Simulation summary

Q: What does r2SCAN+D3(BJ) give for ordered WS0.75Se1.25 (P3m1, trigonal) (under uniaxial strain of +1.5% in the [0001] direction)?
A: The mean transverse strain is -0.051 %.

Q: What does r2SCAN+D3(BJ) give for ordered Sn0.5Ge0.5S0.5Se1.5 (P3m1, trigonal) (under uniaxial strain of +1% in the [1-100] direction)?
A: The mean transverse strain is -0.305 %.

Task: estimate the rev-vdW-DF2 result for PbSnCTe (R3m) (+1% uniaxial strain along [11-20]).
Answer: mean transverse strain -0.346 %

Q: What does PBEsol give for PdCoOS (R3m, rhombohedral) (under uniaxial strain of -2.4% in the [0001] direction)?
A: The mean transverse strain is 1.068 %.

Q: What does PBEsol give for Li8PbO6 (R-3, rhombohedral) (under uniaxial strain of -1.6% in the [0001] direction)?
A: The mean transverse strain is 0.383 %.

Q: What does PBEsol give for ordered In0.5Al0.5P (P-4m2, tetragonal) (under uniaxial strain of +2.4% in the [001] direction)?
A: The mean transverse strain is -0.809 %.

Task: estimate the PBEsol result for Cu3S2Se (P-6m2) (+1.2% uniaxial strain along [0001]) (remark: doubtful).
Answer: mean transverse strain -0.192 %

Q: What does PBEsol give for Chevrel phase Mo6CaS8 (under uniaxial strain of +1.6% in the [0001] direction)?
A: The mean transverse strain is -0.595 %.

Q: What does PBE give for Al3PAsSb (P3m1, trigonal) (under uniaxial strain of +2% in the [11-20] direction)?
A: The mean transverse strain is -0.482 %.

Q: What does PBE+D3(BJ) give for 1T-VTe2 (under uniaxial strain of +2% in the [0001] direction)?
A: The mean transverse strain is -0.437 %.

Task: estimate the PBE result for α-CuInSe2 (under uniaxial strain of -1% in the [001] direction) (remark: doubtful).
Answer: mean transverse strain 0.363 %

Q: What does PBEsol give for PdNiIn3 (P3m1, trigonal) (under uniaxial strain of -0.75% in the [0001] direction)?
A: The mean transverse strain is 0.215 %.

Q: What does PBE+D3(BJ) give for ordered W0.5Mo0.5S2 (R3m, rhombohedral) (under uniaxial strain of +3% in the [1-100] direction)?
A: The mean transverse strain is -0.625 %.

Task: estimate the PBEsol result for Ba2CeZrO6 (P4/mmm, tetragonal) (under uniaxial strain of +1.2% in the [110] direction).
Answer: mean transverse strain -0.277 %

Task: estimate the PBEsol result for NaSbTe2 (R-3m, rhombohedral) (under uniaxial strain of +3.6% in the [0001] direction).
Answer: mean transverse strain -0.847 %

Q: What does PBEsol give for TiSi6C7 (R3m, rhombohedral) (under uniaxial strain of +1.5% in the [0001] direction)?
A: The mean transverse strain is -0.183 %.

Q: What does PBE give for ordered NiSe0.5S0.5 (P-6m2, hexagonal) (under uniaxial strain of +3% in the [1-100] direction)?
A: The mean transverse strain is -1.169 %.

Q: What does PBE give for EuPbTe2 (R-3m, rhombohedral) (under uniaxial strain of +1.6% in the [0001] direction)?
A: The mean transverse strain is -0.553 %.

Task: estimate the PBE result for In4Ga3PAs6 (R3m, rhombohedral) (under uniaxial strain of -1.5% in the [0001] direction).
Answer: mean transverse strain 0.335 %

Q: What does PBE give for GaAlO3 (R-3, rhombohedral) (under uniaxial strain of -3% in the [11-20] direction)?
A: The mean transverse strain is 0.905 %.

Task: estimate the PBE result for Zn7S2Se5 (R3m, rhombohedral) (under uniaxial strain of +1.5% in the [0001] direction).
Answer: mean transverse strain -0.348 %

Q: What does r2SCAN give for LiAgCl2 (R-3m, rhombohedral) (under uniaxial strain of -1% in the [0001] direction)?
A: The mean transverse strain is 0.409 %.

Q: What does PBEsol give for TlLuS2 (R-3m, rhombohedral) (under uniaxial strain of +2% in the [0001] direction)?
A: The mean transverse strain is -0.526 %.

Q: What does PBE give for SnO2 (I4/m, tetragonal) (under uniaxial strain of -1.6% in the [001] direction)?
A: The mean transverse strain is 0.517 %.

Task: estimate the rev-vdW-DF2 result for SbBN2 (P-3m1) (+3% uniaxial strain along [0001]).
Answer: mean transverse strain -0.025 %

Task: estimate the LDA result for InGaP2 (P3m1) (+1.6% uniaxial strain along [0001]).
Answer: mean transverse strain -0.326 %

Q: What does PBE give for Li2HfWO6 (R3, rhombohedral) (under uniaxial strain of -3% in the [0001] direction)?
A: The mean transverse strain is 0.938 %.

Task: estimate the PBEsol result for wurtzite BeO (P6_3mc, hexagonal) (under uniaxial strain of +1% in the [11-20] direction).
Answer: mean transverse strain -0.202 %

Q: What does PBE give for ordered Zr0.5Ti0.5N (P4/mmm, tetragonal) (under uniaxial strain of +3% in the [001] direction)?
A: The mean transverse strain is -0.511 %.

Q: What does PBE+D3(BJ) give for Mo3SnS5Se3 (P3m1, trigonal) (under uniaxial strain of -3% in the [11-20] direction)?
A: The mean transverse strain is 0.578 %.

Task: estimate the PBEsol result for ordered W0.5Mo0.5N (P-3m1, trigonal) (under uniaxial strain of +1% in the [0001] direction).
Answer: mean transverse strain -0.280 %

Q: What does PBE give for Tl2In2IClBr2 (P4mm) (-3.6% uniaxial strain along [110])?
A: The mean transverse strain is 0.898 %.